Computed values

Calculations on a near-interface Si dangling bond (three N neighbours) with an extra Cl, Si₃N₄ on polar-face Al₀.₂₅Ga₀.₇₅N (N-face (000-1) Al₀.₂₅Ga₀.₇₅N/a-Si₃N₄ interface 2, 5.1 Å into the Si₃N₄) with DFT-HSE06 (remark: one site in one model; the site was built around H, so may be tight; a lower structure may be missing; not checked against measurements) yield a final-minus-initial energy of the passivation reaction, exchanging atoms with molecular Cl₂, at EF = Ev + Eg/2 of Al₀.₂₅Ga₀.₇₅N of -2.29 eV and an energy of passivation by HCl with release of 1/2 H₂ (exothermic if negative), Fermi level at mid-gap of Al₀.₂₅Ga₀.₇₅N of -1.31 eV.